Computed values

Calculations on a Nb-on-W substitution (Nb_{W}) in WVO4 [P-421m, No. 113] (Nb doping level: 12.5%) with r2SCAN meta-GGA yield a near-Fermi-level density of states (DOS, window half-width ≈ 0.4 eV) of 0.306 states/eV per atom, a spin polarization near EF of 64.64 % and a largest atomic spin magnetic moment of 1.872 μ_B. With AM05+U, we obtain for MgNiO2 [P-6m2, No. 187] (remark: doubtful: the run may have ended in a false, metastable or unconverged electronic or spin state) a near-Fermi-level density of states (DOS, window half-width ≈ 0.4 eV) of 0.295 states/eV per atom and a spin polarization near EF of -83.71 %. Calculations on a Re-on-Pt substitution (Re_{Pt}) in Cu3Au-type VPt3 (substituted fraction x = 1/24) with r2SCAN meta-GGA (remark: doubtful) yield a near-Fermi-level density of states (DOS, window half-width ≈ 0.4 eV) of 0.879 states/eV per atom, a spin polarization near EF of 56.33 %, a total spin magnetic moment of the cell of 10.29 μ_B and a largest atomic spin magnetic moment of 1.700 μ_B. With HSE06 hybrid DFT, we obtain for Al substituting for Cu in SrCuO2 [Cmcm] (1 in 8) a near-Fermi-level density of states (DOS, window half-width ≈ 0.4 eV) of 0.161 states/eV per atom. With r2SCAN meta-GGA, we obtain for F substituting for O (next to 2 Ir) in Y2Ir2O7 [Fd-3m] (1 in 28) a near-Fermi-level density of states (DOS, window half-width ≈ 0.4 eV) of 0.406 states/eV per atom. Calculations on Sb substituting for Ge in Au3Cu2Ge [P4/mmm] (1 in 4) with HSE06 hybrid DFT (remark: doubtful) yield a near-Fermi-level density of states (DOS, window half-width ≈ 0.4 eV) of 0.297 states/eV per atom. With HSE06 hybrid DFT, we obtain for AsTe [Fm-3m, No. 225] a near-Fermi-level density of states (DOS, window half-width ≈ 0.4 eV) of 0.454 states/eV per atom. Calculations on La substituting for Y in Mg3Y3PdGa2 [P31m] (1 in 9) with r2SCAN meta-GGA yield a near-Fermi-level density of states (DOS, window half-width ≈ 0.4 eV) of 0.673 states/eV per atom.